DFT results

Q: What does r²SCAN+rVV10 give for monoclinic HgLiO (C2/m)?
A: The Vzz(Li) is 0.28 ×10²¹ V/m², the EFG asymmetry parameter η at the Li site is 0.76, the Li quadrupolar coupling constant CQ (absolute value) is 0.271 MHz, the highest Li NQR frequency is 0.148 MHz, the Vzz(O) is 8.62 ×10²¹ V/m² and the EFG asymmetry parameter η at the O site is 0.27.

Q: What does r²SCAN+U+rVV10 give for RbCu2MnCl8 (P-1)?
A: The m*h (4° off [101]) is 1.5 m_e, the m*h (18° off [10−1]) is 16 m_e and the hole mass 3° off the (010) normal is 36 m_e.

Task: estimate the DFT-r2SCAN result for Ti4TaNi5Sn5 (R3m).
Answer: formation enthalpy -0.50 eV/atom

Task: estimate the DFT-r2SCAN result for tetragonal CrW4 (I4/m).
Answer: average Bader charge of W -0.09 e and average Bader charge of Cr 0.34 e

Q: What does r²SCAN+rVV10 give for orthorhombic PuBaS3 (Pnma)?
A: The density of states effective mass for electrons is 4.4 m_e, the effective conduction band density of states (300 K) is 2.4e+20 cm^-3, the spacing of the two lowest conduction bands in the spin channel of the CBM is 0.00 eV, the energy separation to the opposite-spin conduction band minimum is 1.19 eV, the hole effective mass mp* is 1.8 m_e and the valence-band density-of-states effective mass is 1.2 m_e.

Task: estimate the r²SCAN+U result for triclinic V9Sc7O24 (P1).
Answer: m*h (15° off [111]) 11 m_e and hole effective mass at 10 degrees from the crystallographic c direction 30 m_e

Task: estimate the r²SCAN+rVV10 result for monoclinic C8H6O2 (P2_1/c).
Answer: theoretical Eg 2.81 eV

Task: estimate the r²SCAN+rVV10 result for triclinic C9H7BrO2 (P1).
Answer: electron effective mass along a direction 7° from [100] 2.1 m_e and electron effective mass at 6° from the b axis 3.3 m_e

Q: What does DFT-r2SCAN give for monoclinic V2CaCs3O8 (C2/m)?
A: The average Bader charge of Cs is 0.87 e, the average Bader charge of Ca is 1.65 e, the average Bader charge of V is 2.22 e and the average Bader charge of O is -1.09 e.

Task: estimate the r²SCAN+rVV10 result for monoclinic ZrYTe4 (P2/m).
Answer: electronic density of states at the Fermi level N(EF) 0.41 per eV per atom

Task: estimate the r²SCAN+U result for trigonal PtFeAcO6 (P312).
Answer: mean atomic volume 13.6 Å^3/atom

Task: estimate the DFT-r2SCAN result for Ba8Pd4Pt (R-3m).
Answer: theoretical Eg 0.00 eV

Task: estimate the r²SCAN+rVV10 result for cubic ScTe (Fm-3m).
Answer: n(Sc 3d) per atom summed over filled states 2.0, Sc 3d-band center vs. EF (occupied states) -2.81 eV, n(Te 5s) per atom summed over filled states 1.7, Te 5s-band center vs. EF (occupied states) -12.99 eV, n(Te 5p) per atom summed over filled states 4.7 and Te 5p-band center vs. EF (occupied states) -4.68 eV

Q: What does DFT-r2SCAN give for tetragonal HfP2S6 (P4_2/m)?
A: The E_coh with spin-orbit coupling is 4.15 eV/atom.

Q: What does DFT-r2SCAN give for orthorhombic Al2AuSr (Cmcm)?
A: The ε′(633 nm) is -0.65 and the imaginary dielectric function ε2(633 nm) is 13.

Task: estimate the DFT-r2SCAN result for tetragonal RhLaGeF (P4/nmm).
Answer: EFG asymmetry parameter η at the Ge site 0.00, Ge quadrupolar coupling constant CQ (absolute value) 6.26 MHz, highest Ge NQR frequency 1.04 MHz, Vzz(F) 0.93 ×10²¹ V/m² and EFG asymmetry parameter η at the F site 0.00